We ran r²SCAN with independent particles and HSE06's gap, at long wavelengths on Tl4As2S5 (Cm) and found that its long-wave birefringence by independent particles is 0.176 and its long-wave refractive index by independent particles is 2.97.
We ran r²SCAN+U with independent particles and r²SCAN+U's gap, at long wavelengths on Sr2Cu3O5 (Cmmm) and found that its long-wave birefringence by independent particles is 0.885 and its long-wave refractive index by independent particles is 2.50.
When Rb4V2O7 (C2/m) is calculated with r²SCAN+U with independent particles and r²SCAN+U's gap, at long wavelengths, the long-wave birefringence by independent particles is 0.112 and the long-wave refractive index by independent particles is 1.83.
When Ca2CdP2 (Cmc2_1) is calculated with r²SCAN with independent particles and HSE06's gap, at long wavelengths, the long-wave birefringence by independent particles is 0.080 and the long-wave refractive index by independent particles is 2.87.
We ran r²SCAN with independent particles and HSE06's gap, at long wavelengths on Y3VO6 (Ibca) and found that its long-wave birefringence by independent particles is 0.011 and its long-wave refractive index by independent particles is 1.91.
We ran r²SCAN with independent particles and HSE06's gap, at long wavelengths on Ba2MgH6 (P-3m1) and found that its long-wave birefringence by independent particles is 0.023 and its long-wave refractive index by independent particles is 2.05.
When GeSi3 (I-42d) is calculated with r²SCAN with independent particles and G0W0's gap, at long wavelengths, the long-wave birefringence by independent particles is 0.005 and the long-wave refractive index by independent particles is 3.35.
We ran r²SCAN+U with independent particles and r²SCAN+U's gap, at long wavelengths on CuV2O6 (P-1) and found that its long-wave birefringence by independent particles is 0.349 and its long-wave refractive index by independent particles is 2.46.
When cation-ordered orthorhombic ZnTiN2 is calculated with r²SCAN with independent particles and HSE06's gap, at long wavelengths, the long-wave birefringence by independent particles is 0.051 and the long-wave refractive index by independent particles is 2.56.
We ran r²SCAN with independent particles and HSE06's gap, at long wavelengths on YTa7O19 (P-6c2) and found that its long-wave birefringence by independent particles is 0.060 and its long-wave refractive index by independent particles is 2.15.
When Ge4TeSe3 (Pmn21) is calculated with r²SCAN+rVV10 with independent particles and HSE06's gap, at long wavelengths, the long-wave birefringence by independent particles is 0.995 and the long-wave refractive index by independent particles is 5.32.
When ordered Sb2Se0.75S2.25 (P-1) is calculated with r²SCAN with independent particles and HSE06's gap, at long wavelengths, the long-wave birefringence by independent particles is 0.509 and the long-wave refractive index by independent particles is 3.71.